DFT results

Formula	Symmetry	Case	Method	Remark	Result
Co3Pt5	P4/mmm	(110) surface, 3.8 Å film	HSEsol	-	work function Φ 5.34 eV
AgAu3Sb	C2/c	-	r2SCAN meta-GGA	-	V/N 19.0 Å^3/atom
CaPt₄Ag	F4̄3m	-	mBEEF	doubtful	DOS within ~0.4 eV of EF 0.488 states/eV per atom
Ta₄IrCo	P4/mcc	(101) surface, 7.8 Å thick	DFT-LDA	doubtful: it includes the strain energy of another functional's geometry	surface energy 3.27 J/m²
SnGe₂	I4₁/amd	(101) surface, 8.2 Å slab, dangling bonds saturated with H	r2SCAN+SOC	doubtful: it includes the strain energy of another functional's geometry	surface energy γ relative to the bulk crystal and gas-phase H₂ 0.364 J/m²
InTiO₂	C2/m	-	HSE06 hybrid DFT	-	DOS within ~0.4 eV of EF 0.437 states/eV per atom
BaSr3Cu2	C2/m	(110) surface, 12.5 Å film	DFT (PBEsol)	-	surface energy 0.59 J/m²
A15 V₃Ge	Pm3̄n	rhenium substituting for germanium, on 1 of 8 sublattice sites	DFT-LDA	doubtful: it includes the strain energy of another functional's geometry	substitution energy E_sub 0.45 eV
HfTiCu₃	P4/nmm	(100) surface, 7.9 Å thick	r2SCAN meta-GGA	-	surface energy 2.23 J/m²
MoRh₂Cu	I4/mmm	-	DFT (PBEsol)	doubtful: it relaxed to a cell whose proportions differ from the given one's by over 8%	V/N 13.4 Å^3/atom
Cd3S2Te	Fdd2	Bi substituting for Te, 1 in 4	vdW-DF-cx	doubtful	total magnetic moment per cell 0.333 μ_B; highest spin moment of any atom 0.160 μ_B
ZrIr₂Zn	Fm3̄m	(110) surface, 8.9 Å thick	DFT (PBEsol)	-	work function Φ 4.43 eV